Formula, Space group, Case, Functional, Result
Ga4PAs2Sb, P-4m2, -, PET-OMat-S (machine-learned potential), volume 25 Å³ per atom
Sr4AgAs, P2/m, on the lattice of Ba4AgAs, rVV10, mean distance to the nearest neighbour 3.204 Å; mean distance from the Sr site to its 3 nearest neighbours 3.254 Å